Simulation summary

| compound | case | theory | remark | nearest surface Mo distance from adsorbate H [Å] | intramolecular H–H bond length of the adsorbed species [Å] |
|---|---|---|---|---|---|
| H2/Mo(321) with 1.8 preadsorbed C6H5C2H5 per nm² | 1.67 nm² cell, PhEt: ethylbenzene | rev-vdW-DF2 | it may split as it lands | 1.88 | 0.91 |